Calculated properties

TiNb2Mo3 [Cmm2]; PET-MAD-S 1.6 (machine-learned potential) (remark: without LO-TO splitting); top optical phonon: 223 cm⁻¹
InGaAl4As6 [Pm]; HSE06; theoretical widest gap near the Fermi level: 1.844 eV; theoretical gap between filled and empty levels: 1.844 eV
AuSn3Sb(100) surface [P21/c], 9.6 Å film; WC (remark: doubtful: it includes the strain energy of another functional's geometry); surface energy: 0.36 J/m²
Nb3W4(10-11) surface [R-3m], 7.7 Å film; r²SCAN; density of states within about 0.2 eV of the Fermi level: 0.834 states/eV per atom
InGa2Te3 [Cm], two-dimensional (2D) nanosheet, 2 layers; rVV10; cleavage energy: 0.36 J/m²
NbW4Mo5 [P4/mmm], (110) surface, 8.9 Å film; r²SCAN; density of states within about 0.2 eV of the Fermi level: 0.694 states/eV per atom
L21 MnFe2Al(110) surface, 6.0 Å film; r²SCAN+rVV10 (remark: not the ground state); density of states within about 0.2 eV of the Fermi level: 0.748 states/eV per atom; spin polarisation near the Fermi level: -32.97 %; largest spin moment on one atom: 3.165 μB
BaLa2Zn3 [P4/mmm]; r²SCAN; density of states within about 0.2 eV of the Fermi level: 0.783 states/eV per atom
ScNi2Ge3 [I4/mmm]; HSE06 (remark: doubtful: it includes the strain energy of another functional's geometry); energy of formation: -0.53 eV per atom
Ba5Sr4 [I4/mmm], neutral missing Sr atom (v(Sr)), 27-atom cell; HSE06; density of states within about 0.4 eV of the Fermi level: 1.258 states/eV per atom
BaZnCl4(001) surface [Pbcn], 6.8 Å film; HSE12 (remark: doubtful: it includes the strain energy of another functional's geometry); surface energy: 0.13 J/m²
Sn3P4(11-20) surface [R-3m], 6.1 Å film; PBEsol; density of states within about 0.2 eV of the Fermi level: 0.411 states/eV per atom